HSE06 predicts that Ca6OS5 (C2/m) has a net spin moment of 0.00 Bohr magnetons per atom.
r²SCAN+rVV10 predicts that Er4SiTe3 (Cmmm) (remark: 4f moments left out) has a net spin moment of 0.00 Bohr magnetons per atom.
r2SCAN gives Ba3Pd2Au3 (Cmcm) a net spin moment of 0.00 Bohr magnetons per atom.
r²SCAN+rVV10 predicts that Ce3SbTe2 (Immm) has a net spin moment of 0.00 Bohr magnetons per atom.